DFT results

Within DFT (r2SCAN), Fe substituting for Pt in PtNiSi2 (P4mm) (1 in 8) (remark: doubtful) is found to have a substitution energy of 0.50 eV.

Within DFT (PBEsol), a neutral Pb vacancy in MgPb2S2Se (C2/m) (30-atom cell, from the pure elements) (remark: doubtful: it includes the strain energy of another functional's geometry) is found to have a formation energy of 2.13 eV.

Within DFT (PBE), ordered Zr$_{0.75}$Ti$_{0.25}$O$_2$ (I-42m) is found to have a density of 5.499 g/cm³, a mean distance to the nearest neighbour of 1.988 Å, a lattice constant a of 5.070 Å, a lattice constant c of 10.56 Å, a mean distance from Zr to its 4 nearest neighbours of 2.108 Å and a mean distance from Ti to its 4 nearest neighbours of 1.859 Å.

The (11-20) surface of Al1 C2 V1 (R3m) (8.1 Å thick film) was studied in DFT (PBE), where its electron affinity equals 3.88 eV.

alpha-PbO2-type GeO2 (Pbcn) was studied in DFT (PBEsol), where its calculated band gap equals 1.77 eV. Experiment gives GeO2 (amorphous) an optical gap of 5.63 eV.

Within DFT (PBEsol), As at the Te position in ordered BeTe$_{0.75}$Se$_{0.25}$ (P-43m) (substituted fraction x = 1/12) (remark: doubtful) is found to have a substitution energy of 1.08 eV.

A neutral Si-site vacancy in B20 cobalt monosilicide (P2$_1$3) (32-atom host supercell, Co-rich regime) was studied in DFT (PBE), where its formation energy equals 1.33 eV.

Within DFT (PBEsol), the (010) surface of TiPdSi2 (P21/m) (5.3 Å film) is found to have a work function of 4.43 eV.

Within PBEsol+D3(BJ), a sheet of lithium tetrachlorogallate (C2/m) (2L) is found to have an ionization potential of 7.87 eV.

Within DFT (r2SCAN), a (111) film of Au1 Cu3 (around 11 Å in thickness) is found to have a work function of 4.92 eV.

Neutral interstitial F in Ca3 Cl2 Cu2 O4 (I4/mmm) (44-atom simulation cell, with respect to the elemental phases) was studied in DFT-LDA (remark: doubtful: it includes the strain energy of another functional's geometry), where its formation energy equals -1.96 eV.

Within rVV10, Mo1 Nb1 Ta1 W5 (R3m) is found to have a density of states within about 0.4 eV of the Fermi level of 0.442 states/eV per atom.

The (0 1 0) surface of Li1 Na1 O4 Ti2 (C2/m) (5.8 Å thick film) was studied in MACE-MPA-0 (machine-learned potential), where its surface energy equals 1.00 J/m2.

PbP6 (P-1) was studied in PBE+D3(BJ), where its density of states within about 0.4 eV of the Fermi level equals 0.346 states/eV per atom.

Within revTPSS, W at the Nb position (next to 3 C and 3 N) in C1 N2 Nb3 (P-6m2) (substituted fraction x = 1/12) is found to have a density of states within about 0.4 eV of the Fermi level of 0.337 states/eV per atom.

The (11-20) surface of Al2PAs (R3m) (13.8 Å film) was studied in hybrid DFT (HSE06), where its calculated band gap equals 1.55 eV.

The (010) surface of TaNb2N3 (Amm2) (7.4 Å film) was studied in DFT (r2SCAN), where its surface energy equals 3.27 J/m2.

C2 Ti1 V1 (P4/mmm) was studied in DFT (r2SCAN), where its formation energy equals -0.80 eV/atom.

Within DFT (PBE), the (1 1 0) surface of Co3 Pd2 (I4/mmm) (3.7 Å thick film) is found to have a magnetic moment of 1.29 μB/atom.

Na2SO4 (Cmcm) was studied in DFT (PBE), where its hole mass (harmonic mean over directions) equals 3.457 m_e.

Within DFT (r2SCAN), Se substituting for Te in a sheet of CuTe (1 in 16) (remark: doubtful) is found to have a work function of 4.78 eV.

Within DFT (PBE), the (1 0 0) surface of Pt2Mo-type VNi$_2$ (Immm) (6.3 Å thick film) is found to have a mean distance to the nearest neighbour of 2.419 Å, a distance between the film's outermost nuclei of 4.901 Å and a shortest distance between two atoms of 2.374 Å.

Within DFT (PBE), the (1 0 0) surface of Br1 Pb1 S2 Sb1 (C2/m) (13.7 Å thick film) (remark: doubtful: it includes the strain energy of another functional's geometry) is found to have a surface energy of 0.11 J/m2.

Within DFT-LDA, 3R-niobium disulphide (R3m) is found to have a density of states within about 0.2 eV of the Fermi level of 0.857 states/eV per atom and a mean Fermi velocity of 2.556 10⁵ m/s.